Computed values

formula & space group & theory & calculated E$_{g}$^dir [eV] \\
\hline
monoclinic BiGd$_{3}$O$_{6}$ & C2/m, monoclinic & HSE06 & 3.09 \\